formula & space group & case & theory & remark & substitution energy [eV] \\
\hline
ZrNi2Si2 & I4/mmm & Ta substituting for Zr, 1 in 5 & HSE06 & - & 1.62 \\
Cr$_5$B$_2$P & Fmmm, No. 69 & chromium-site molybdenum (9-fold site), 1 in 20 & GGA-PBEsol & - & 0.26 \\
NaTaN$_2$ & I$\bar{4}$2d, No. 122 & nitrogen-site silicon, 1 in 16 & MACE-MPA-0 (machine-learned potential) & - & 4.56 \\
CsAuZnTe$_2$ & C2/m, No. 12 & zinc-site mercury, 1 in 6 & PBEsol+D3(BJ) & doubtful: it includes the strain energy of another functional's geometry & 0.55 \\
SrMg$_6$Ge$_2$ & P4/mmm, No. 123 & germanium-site silicon, 1 in 8 & PET-OMat-S (machine-learned potential) & - & 0.34 \\
nickel aluminate & I4$_1$/amd, No. 141 & nickel-site bismuth, 1 in 4 & GGA-PBEsol & - & 0.68 \\
MgScTiS$_4$ & Imma, No. 74 & titanium-site hafnium, 1 in 4 & HSE06 & - & -0.12 \\
ilmenite-type magnesium metagermanate & - & magnesium-site indium, 1 in 8 & rSCAN & doubtful: it includes the strain energy of another functional's geometry & 5.64 \\
RuSeTe & P2$_1$/c, No. 14 & tellurium-site phosphorus, 1 in 8 & BEEF-vdW & doubtful: it includes the strain energy of another functional's geometry & 0.45 \\
CsHf2Br9 & P2/c & Se substituting for Br (site 2 of 5), 1 in 36 & r²SCAN & - & 2.37 \\
Hf$_2$MnRh & P4/mmm, No. 123 & manganese-site copper, 1 in 8 & r2SCAN+rVV10 & - & 0.51 \\
Ca$_3$Pt$_4$Si$_2$ & C2/m, No. 12 & silicon-site arsenic, 1 in 6 & GGA-PBEsol & - & 0.26 \\
CaCuSn & Pnma & As substituting for Sn, 1 in 8 & r²SCAN & - & -0.87 \\
La8As3Se5 & R-3m & Te substituting for Se (site 1 of 3), 1 in 10 & vdW-DF3-opt1 & doubtful: it includes the strain energy of another functional's geometry & 1.04 \\
delta-Al$_3$Ni$_2$ & - & nickel-site cobalt, 1 in 18 & LDA & doubtful: it includes the strain energy of another functional's geometry & 0.22 \\
CaCuBN & P4/nmm & Pb substituting for Ca, 1 in 8 & r²SCAN & - & 4.57 \\
Ca$_4$Ag$_3$Ge & R$\bar{3}$m, No. 166 & germanium-site bismuth, 1 in 4 & GGA-PBEsol & - & -0.38 \\
Ti$_5$Mo$_3$N$_4$ & Pmm2, No. 25 & molybdenum-site niobium (site 1 of 3), 1 in 6 & GGA-PBEsol & - & -0.77 \\
La$_2$Ni$_3$ZnSi$_4$ & C222, No. 21 & nickel-site cobalt (5-fold site), 1 in 9 & GGA-PBEsol & - & 0.27 \\
ordered TaW$_{0.5}$Mo$_{0.5}$Se$_4$ & P3m1, No. 156 & selenium-site phosphorus (site 1 of 8), 1 in 24 & HSE06+D3(BJ) & - & 1.59 \\
CdI2-type silicon disulfide & - & silicon-site rhodium, 1 in 9 & LDA & doubtful: it includes the strain energy of another functional's geometry & 0.31 \\
rhombohedral lanthanum aluminate & R$\bar{3}$c, No. 167 & aluminum-site indium, 1 in 8 & HSE06 & doubtful: it includes the strain energy of another functional's geometry & 5.35 \\
YB4 & P4/mbm & N substituting for B (site 1 of 3), 1 in 32 & r2SCAN+rVV10 & - & 2.55 \\
BaMnFeAs$_2$ & I$\bar{4}$m2, No. 119 & manganese-site cadmium, 1 in 5 & r²SCAN & doubtful & 0.53 \\